DFT results

crystal	case	functional	remark	result
amorphous Ga-Zn oxide (Ga:Zn = 2:1)	Ga atom (bonded to 4 O; to 5 O without the defect; 2.46 Å from the defect) at an O vacancy (charge +2; the missing O was bonded to 3 Ga; nearest metals Ga at 1.7 Å, Ga at 1.9 Å, Ga at 2.5 Å, Ga at 3.3 Å and Zn at 3.3 Å)	LAK on r²SCAN geometries	such values missed their lab check; a learned potential made the glass; includes a lasting rearrangement of the glass	⁷¹Ga quadrupole coupling constant (C_Q) 33.9 MHz
amorphous In-Ga oxide (In:Ga = 3:1)	Ga atom (bonded to 5 O; 2.60 Å from the defect) at interstitial H (charge -1; as H on metal; nearest metals In at 1.8 Å, In at 2.3 Å, Ga at 2.4 Å, Ga at 2.6 Å and Ga at 2.9 Å)	r²SCAN	such values missed their lab check; a learned potential made the glass; it may ionize in a larger cell; usually not the lowest form at this charge; the sign means little, as η is near 1	⁷¹Ga quadrupole coupling constant (C_Q) -21.1 MHz; quadrupolar asymmetry 0.93
a-GaZnO (Ga:Zn = 5:1)	Ga atom (bonded to 4 O; 2.32 Å from the defect) at interstitial H (charge +1; as a hydroxyl; nearest metals Ga at 2.3 Å, Zn at 2.4 Å, Zn at 2.8 Å, Ga at 3.0 Å and Ga at 3.3 Å)	HSE06 on r²SCAN geometries	such values missed their lab check; a learned potential made the glass	⁷¹Ga quadrupole coupling constant (C_Q) 27.3 MHz
a-InGaO (In:Ga = 1:2)	Ga atom (bonded to 4 O; 2.75 Å from the defect) at interstitial H (charge -1; as H on metal; nearest metals Ga at 1.6 Å, In at 2.1 Å, Ga at 2.8 Å, Ga at 2.8 Å and Ga at 2.8 Å)	HSE06 on r²SCAN geometries	such values missed their lab check; a learned potential made the glass; usually not the lowest form at this charge	⁷¹Ga quadrupole coupling constant (C_Q) 26.5 MHz
amorphous In-Ga-Zn-O (In:Ga:Zn = 1:2:1)	Ga atom (neighbours O at 1.80, 1.84 and 1.92 Å; H at 1.59 Å; nearest metal Ga at 2.79 Å; 1.59 Å from the defect) at an O vacancy holding one H (charge -1; as H on metal; the missing O was bonded to 1 In and 2 Ga; nearest metals Ga at 1.9 Å, In at 2.0 Å, Ga at 2.5 Å, Zn at 2.7 Å and In at 3.1 Å)	r²SCAN	such values missed their lab check; a learned potential made the glass; metals trap two of the electrons, and in HSE06 such forms are almost never as stable as charge +1; includes a lasting rearrangement of the glass	⁷¹Ga quadrupole coupling constant (C_Q) 22.1 MHz; quadrupolar asymmetry 0.50
a-InGaO (In:Ga = 1:5)	Ga atom (bonded to 4 O; 3.18 Å from the defect) at an O vacancy holding one H (charge -1; as H on metal; the missing O was bonded to 1 In and 2 Ga; nearest metals Ga at 1.4 Å, Ga at 1.6 Å, In at 2.4 Å, Ga at 2.9 Å and Ga at 3.4 Å)	HSE06 on r²SCAN geometries	such values missed their lab check; a learned potential made the glass; metals trap two of the electrons, and in HSE06 such forms are almost never as stable as charge +1	⁷¹Ga quadrupole coupling constant (C_Q) -23.1 MHz
amorphous In-Ga-Zn-O (In:Ga:Zn = 1:3:2)	Ga atom (bonded to 4 O at 1.82 to 1.90 Å), quenched, defect-free, sample ID 8	r²SCAN with semicore states	such values missed their lab check; a learned potential made the glass	⁷¹Ga quadrupole coupling constant (C_Q) -19.4 MHz
amorphous In-Ga-Zn-O (In:Ga:Zn = 1:4:1)	Ga atom (neighbours O at 1.83, 1.83, 1.86 and 1.97 Å; nearest metal Zn at 3.08 Å; 2.37 Å from the defect) at interstitial H (charge +1; as a hydroxyl; nearest metals Ga at 2.4 Å, Ga at 2.4 Å, Ga at 2.7 Å, In at 3.1 Å and Ga at 3.1 Å)	r²SCAN	such values missed their lab check; a learned potential made the glass	⁷¹Ga quadrupole coupling constant (C_Q) 25.9 MHz; quadrupolar asymmetry 0.30
am-Ga₂O₃	Ga atom (bonded to 5 O; 2.45 Å from the defect) at interstitial H (charge +1; as a hydroxyl; nearest metals Ga at 2.4 Å, Ga at 2.4 Å, Ga at 2.5 Å, Ga at 2.5 Å and Ga at 2.6 Å)	r²SCAN	such values missed their lab check; a learned potential made the glass; the sign means little, as η is near 1	⁷¹Ga quadrupole coupling constant (C_Q) 28.8 MHz; quadrupolar asymmetry 0.93
a-GaZnO (Ga:Zn = 1:1)	Ga atom (bonded to 5 O; 3.98 Å from the defect) at an O vacancy holding two H (charge +2; as one H on metal and a hydroxyl; the missing O was bonded to 2 Ga and 1 Zn; nearest metals Ga at 1.7 Å, Ga at 1.9 Å, Zn at 2.3 Å, Zn at 2.7 Å and Ga at 3.4 Å)	LAK on r²SCAN geometries	such values missed their lab check; a learned potential made the glass	⁷¹Ga quadrupole coupling constant (C_Q) -22.4 MHz
a-GaZnO (Ga:Zn = 1:2)	Ga atom (bonded to 4 O at 1.80 to 1.86 Å), quenched, defect-free, sample ID 7	LAK on r²SCAN geometries	such values missed their lab check; a learned potential made the glass	⁷¹Ga quadrupole coupling constant (C_Q) 13.9 MHz
a-InGaZnO₄ obtained at a quenching rate of 3 K ps⁻¹	Ga atom (bonded to 5 O; to 6 O without the defect; 2.33 Å from the defect) at an O vacancy with one H 2.1 Å away (charge -1; as H on metal; the missing O was bonded to 2 In, 1 Ga and 1 Zn; the metals nearest to the vacant site are In at 1.3 Å, In at 2.1 Å, Ga at 2.3 Å, Zn at 2.7 Å and Ga at 3.4 Å)	r²SCAN	such values missed their lab check; a learned potential made the glass; metals trap two of the electrons, and in HSE06 such forms are almost never as stable as charge +1	⁷¹Ga quadrupole coupling constant (C_Q) -11.1 MHz; quadrupolar asymmetry 0.79
amorphous In-Ga-Zn oxide (In:Ga:Zn = 2:1:3)	Ga atom (bonded to 4 O; 3.08 Å from the defect) at an O vacancy holding one H (charge -1; as H on metal; the missing O was bonded to 2 In and 1 Ga; nearest metals Ga at 2.0 Å, In at 2.4 Å, In at 2.4 Å, Zn at 3.1 Å and Ga at 3.1 Å)	LAK on r²SCAN geometries	such values missed their lab check; a learned potential made the glass; it may ionize in a larger cell; metals trap two of the electrons, and in HSE06 such forms are almost never as stable as charge +1; includes a lasting rearrangement of the glass	⁷¹Ga quadrupole coupling constant (C_Q) 15.1 MHz
amorphous In-Ga-Zn-O (In:Ga:Zn = 1:1:2)	Ga atom (with a share of the trapped electrons; neighbours O at 1.87, 1.90 and 1.90 Å; nearest metal Zn at 2.42 Å; 1.63 Å from the defect) at an O vacancy with one H 3.4 Å away (charge -1; as H on metal; the missing O was bonded to 1 Ga and 3 Zn; the metals nearest to the vacant site are Zn at 1.5 Å, Ga at 1.6 Å, Zn at 2.8 Å, Zn at 3.3 Å and Zn at 3.4 Å)	LAK on r²SCAN geometries	such values missed their lab check; a learned potential made the glass; metals trap two of the electrons, and in HSE06 such forms are almost never as stable as charge +1	⁷¹Ga quadrupole coupling constant (C_Q) -20.7 MHz; quadrupolar asymmetry 0.64
a-InGaO (In:Ga = 1:1)	Ga atom (bonded to 5 O at 1.85 to 2.12 Å), quenched, defect-free, sample ID 6	LAK on r²SCAN geometries	such values missed their lab check; a learned potential made the glass	⁷¹Ga quadrupole coupling constant (C_Q) -30.0 MHz
amorphous In-Ga-Zn-O (In:Ga:Zn = 5:1:6)	Ga atom (bonded to 4 O at 1.85 to 1.90 Å), quenched, defect-free, sample ID 5	LAK on r²SCAN geometries	such values missed their lab check; a learned potential made the glass; the sign means little, as η is near 1	⁷¹Ga quadrupole coupling constant (C_Q) 25.2 MHz
a-InGaO (In:Ga = 2:1)	Ga atom (with a share of the trapped electrons; neighbours O at 1.84, 1.86 and 1.94 Å; nearest metal In at 2.58 Å; 1.94 Å from the defect) at an O vacancy holding one H (charge -1; as H on metal; the missing O was bonded to 2 In and 2 Ga; nearest metals In at 1.9 Å, Ga at 1.9 Å, Ga at 2.1 Å, In at 2.6 Å and Ga at 3.5 Å)	HSE06 on r²SCAN geometries	such values missed their lab check; a learned potential made the glass; metals trap two of the electrons, and in HSE06 such forms are almost never as stable as charge +1	⁷¹Ga quadrupole coupling constant (C_Q) 15.4 MHz; quadrupolar asymmetry 0.37